Calculated properties

HSE06-D3(BJ)//r2SCAN+rVV10 run on Si(110) terminated by one H atom per outermost Si atom, reaction Si-H* + SiH3(NiPr2) → Si-SiH3* + HNiPr2 (ligand exchange on a hydrogen-ended surface), 1.25 nm² supercell (remark: not checked against measurements) finished: E_ads before reaction (negative = bound) = -0.54 eV, reaction energy from separated reactants to separated products = -0.11 eV, E_rxn with the gaseous product still adsorbed, relative to the separated reactants = -0.47 eV, product desorption energy = 0.36 eV